Calculated properties

| compound | space group | case | method | remark | result |
|---|---|---|---|---|---|
| hexagonal-diamond germanium | P6<sub>3</sub>/mmc | (10-10)-oriented surface, 6.9 Å film, hydrogen-capped | PBE | - | electron affinity 3.3 eV |
| Ru<sub>2</sub>PtNi | P4mm | - | PBE | - | density of states within about 0.2 eV of the Fermi level 1.254 states/eV per atom; mean Fermi velocity 3.673 10⁵ m/s; shear modulus (Hill average) 137.5 GPa; Young's modulus (Hill average) 350.0 GPa; elastic constant C11 500.5 GPa; elastic constant C12 103.9 GPa |
| HfPtS4 | P2/m | sheet, 1 layer | PBEsol | doubtful: the cell's symmetry or starting geometry may have kept it from a lower structure | ionization potential 6.1 eV |
| GeSi3 | R3m | (11-20) surface, 5.8 Å film, hydrogen-capped | MS2 | - | electron affinity 3.2 eV |
| FeB-type titanium monosilicide | - | Hf dopant on a Ti site, 25% Hf | PBE | - | density of states within about 0.4 eV of the Fermi level 0.401 states/eV per atom |
| In3GaAl2P6 | P1 | - | PBE | - | density 3.858 g/cm³; mean distance to the nearest neighbour 2.427 Å; lattice constant a 7.011 Å; lattice constant b 7.011 Å; lattice constant c 7.012 Å; mean distance from Ga to its 4 nearest neighbours 2.409 Å |
| Zn<sub>2</sub>Al<sub>3</sub> | Immm | (001)-oriented surface, 14.1 Å film | optB88-vdW | - | density of states within about 0.2 eV of the Fermi level 0.343 states/eV per atom |
| HfSSe | C2/m | freestanding sheet, 5 layers | PET-OMat-S+D3(BJ) (machine-learned potential) | - | cleavage energy 0.4 J/m² |
| CuGaTe<sub>2</sub> (copper gallium ditelluride) | R-3m | (11-20)-oriented surface, 6.1 Å film | r²SCAN | doubtful: it includes the strain energy of another functional's geometry | surface energy 0.5 J/m² |
| LiSrTiH6 | F-43m | Pt substituting for Ti, 1 in 4 | PBEsol | - | net spin moment of the cell 4 μB; largest spin moment on one atom 0.957 μB |
| PtInGa | F-43m | (110)-oriented surface, 4.4 Å film | revPBE | - | work function 3.8 eV |
| In<sub>2</sub>Ga<sub>3</sub>AsSb<sub>4</sub> | Cm | - | r²SCAN | - | calculated gap between filled and empty levels 0.125 eV |
| Cd<sub>2</sub>Mn<sub>3</sub>Te<sub>5</sub> | R3m | - | PBEsol | not the ground state | lattice constant a 4.505 Å; lattice constant c 54.49 Å; density 5.345 g/cm³; mean distance to the nearest neighbour 2.719 Å; shortest distance between two atoms 2.681 Å |
| Ti<sub>4</sub>PdPt<sub>3</sub>Sn<sub>2</sub>Si<sub>2</sub> | Cmm2 | - | r²SCAN | - | mean distance from Si to its 4 nearest neighbours 2.547 Å |
| HfZrS<sub>2</sub>Se<sub>2</sub> | Cm | freestanding sheet, 2 layers | LDA | - | ionization potential 6.0 eV |
| Sc<sub>3</sub>In<sub>2</sub>N<sub>5</sub> | I4/mmm | (110)-oriented surface, 9.2 Å film | PBEsol | - | ionization potential 4.1 eV |
| Cu<sub>2</sub>InAlO<sub>4</sub> | C2/m | - | PBE | - | lattice constant a 11.69 Å; lattice constant b 3.095 Å; lattice constant c 5.480 Å; density 5.634 g/cm³; mean distance to the nearest neighbour 1.919 Å; β of the conventional cell 98.24 ° |
| Al<sub>4</sub>P<sub>3</sub>As | I-42m | C dopant on an As site, under -0.5% of biaxial strain in the (001) plane, 1 in 4 | PBEsol | - | lattice constant a 5.495 Å; lattice constant c 10.80 Å; mean distance from the doped site to its 4 nearest neighbours 2.006 Å; change in volume per atom -2.622 % |
| diamond cubic Si | Fd-3m | neutral Si interstitial, 32-atom cell | PBE | doubtful | net spin moment of the cell 0.110 μB; largest spin moment on one atom 0.016 μB |
| SnGeSe<sub>4</sub> | P2/m | freestanding sheet, 3 layers | PBE+D3(BJ) | - | cleavage energy 0.4 J/m² |
| HfTi<sub>3</sub>N<sub>2</sub> | Amm2 | (010)-oriented surface, 10.4 Å film | PBEsol | - | density of states within about 0.2 eV of the Fermi level 0.745 states/eV per atom |
| PbSnO<sub>2</sub>Cl<sub>2</sub> | Pc | - | rev-vdW-DF2 | - | lattice constant a 6.347 Å; lattice constant b 6.365 Å; lattice constant c 6.408 Å; density 5.623 g/cm³; mean distance to the nearest neighbour 2.217 Å; β of the conventional cell 101.9 ° |
| LiSbTiSnO<sub>6</sub> | R3 | - | PBE | - | mean electronic relative permittivity 6.712; long-wavelength refractive index (mean over directions) 2.591 |
| TaWC | P3m1 | neutral Ta-on-W antisite, 27-atom cell | PBE | - | density of states within about 0.4 eV of the Fermi level 0.344 states/eV per atom |
| BN (boron nitride) | P-6m2 | freestanding sheet, 4 layers | r²SCAN+rVV10 | doubtful | ionization potential 6.1 eV |
| monoclinic Cu2GeS3 | Cc | (010) surface, 11.2 Å film | PBEsol | - | ionization potential 5.1 eV |
| HfZr<sub>2</sub>N<sub>3</sub> | Immm | (001)-oriented surface, 19.3 Å film | PBE | - | work function 2.8 eV |
| Si<sub>3</sub>Ge<sub>3</sub>N<sub>8</sub> | C2 | - | PBEsol | - | formation energy -0.6 eV per atom |
| Hf<sub>5</sub>Sb<sub>4</sub> | P6<sub>3</sub>/mcm | Ta dopant on a Hf site (14-fold site), 1 in 20 | PBE | - | density of states within about 0.4 eV of the Fermi level 0.594 states/eV per atom |
| Ga4TeSe3 | P3m1 | Bi substituting for Te, 1 in 4 | HSEsol | doubtful | net spin moment of the cell 0.000 μB; largest spin moment on one atom 0.000 μB |
| rock-salt SrS | Fm-3m | - | LDA | - | mean electron effective mass 0.38 electron masses |
| K<sub>2</sub>SbNbO<sub>6</sub> | Pmm2 | neutral Sb vacancy, 40-atom cell, from the pure elements | PBEsol | - | formation energy 11.8 eV |